Pd6ZnBBi (No. 174) was studied in DFT-r2SCAN, where its ΔE_f equals -0.3 eV/atom.

WMoSe2Te2 (Pm) (-2% uniaxial strain along [100]) was studied in rev-vdW-DF2, where its cell length a equals 5.957 Å, its cell length b equals 3.414 Å, its lattice parameter c equals 13.71 Å, its density equals 8.252 g cm⁻³, its mean nearest-neighbour distance equals 2.639 Å and its smallest first-neighbour distance of selenium equals 2.538 Å.